Compound; Symmetry; System; Theory; Remark; Ordinary Hall coefficient R_0 at 295 K in a weak field parallel to a (negative for electron-like carriers) [×10⁻¹⁰ m³/C]; Ordinary Hall resistivity per unit field ρ_H/B at 295 K for weak B along c (negative for electron-like conduction) [×10⁻¹⁰ m³/C]; Direction-averaged initial slope dρ_H/dB of the ordinary Hall resistivity at 295 K (negative if electron-like) [×10⁻¹⁰ m³/C]
Ni₄YP₂; #136; geometry optimized at the r²SCAN level; r²SCAN+SOC + Boltzmann transport with a constant mean free path; the same calculation in r2SCAN missed its lab check; 1.08; 6.50; 2.89